Computed values

When GaGeTe (R-3m) is calculated with r²SCAN+D4, the largest principal value of the lattice thermal conductivity tensor at room temperature from r²SCAN with van der Waals interactions is 20.6 W/mK.
When NaRbO (P4/nmm) is calculated with DFT (r2SCAN), the largest principal value of the lattice thermal conductivity tensor at room temperature from r²SCAN with van der Waals interactions is 2.39 W/mK.